Simulation summary

copper gallium selenide (CuGaSe2) (space group P4/mmm), +3% uniaxial deformation along [001], cell otherwise fixed by PET-MAD-S 1.6 (machine-learned potential) => strain energy per atom 6.119 meV per atom, uniaxial stress (+ tensile, − compressive) 3.349 GPa
cadmium mercury zinc sulfide (CdHgZnS3) (space group P3m1) by DFT (r2SCAN) => formation energy -0.6 eV atom⁻¹
cobalt chromium oxide (CoCrO4) (space group Pnma), +3% shear, axes [001] and [100] by DFT (PBEsol) => net magnetization 0.1 μ_B/atom
LiNaTa2O6 (space group R3) by HSE03 => computed energy band gap 4.5 eV
cubic SrHfO3 (space group Pm-3m) by WC => bulk modulus B_0 172 GPa
Pb3Ge5 (space group Pmm2), on the lattice of Sn3Ge5 by DFT (PBEsol) => mean density of states in a window of roughly ±0.2 eV centred on E_F 0.165 states/eV per atom
wurtzite MgSe (space group P63mc), +4.5% equibiaxial strain in (11-20) by HSE03 => computed energy band gap 2.9 eV [measured: unstrained MgSe (zinc blende, F-43m): band gap 4.05 eV (300 K)]
lithium calcium aluminum fluoride (LiCaAlF6) (space group P312) by vdW-DF => computed energy band gap 7.6 eV [measured: LiCaAlF6 (P-31c): optical gap 10.7 eV (optical absorption edge)]
Ag2CO3 (space group C2/m), on the lattice of Na2CO3 by HSE06@PBE => computed lowest direct bandgap 2.361 eV
V-Mn-Sn compound V3Mn3Sn2 (space group Amm2), (001) biaxial strain, ε_∥ = +1.6%, ε_⊥ = 0 by DFT (PBEsol) => mean density of states in a window of roughly ±0.2 eV centred on E_F 0.871 states/eV per atom, electron spin polarization in an energy window around E_F 20.95 %, maximum site-projected spin moment 1.597 μ_B, strain energy per atom 6.441 meV per atom, mean in-plane normal stress in the tension-positive convention 4.820 GPa
hafnium zirconium oxide (HfZrO4) (space group Pc), -0.8% equibiaxial strain in (001) by PET-OMAD-S (machine-learned potential) => strain energy per atom 1.794 meV per atom, mean in-plane normal stress in the tension-positive convention -3.176 GPa
Na2SiO3 (space group Cmc21), +1.2% equibiaxial strain in (010) by GLLB-SC => computed energy band gap 7.9 eV